PBEsol predicts that the point defect P_Te (site 1 of 5) in a sheet of BiSb₃SeTe₅ (x_P = 20%) has a calculated maximum bandgap in the neighbourhood of the Fermi energy of 0.709 eV and a calculated occupied-unoccupied gap of 0.000 eV.
In the lab, GeO2 (P3221) shows a formation enthalpy of -131.7 kcal/mol (quartz type). revPBE gives α-quartz GeO2 (P3221) (remark: doubtful: it includes the strain energy of another functional's geometry) a formation energy of -1.45 eV atom⁻¹.